Calculated properties

Compound; Space group; Case; Method; Lattice parameter a [Å]; Lattice parameter b [Å]; c lattice constant [Å]; Theoretical density [g/cc]; Average distance from each atom to its closest neighbor [Å]; Shortest center-to-vertex distance in the Co coordination polyhedron [Å]
CoRhRu2; Pmm2, orthorhombic; +1% (001) biaxial strain; DFT (PBEsol); 2.692; 4.205; 4.539; 11.76; 2.585; 2.571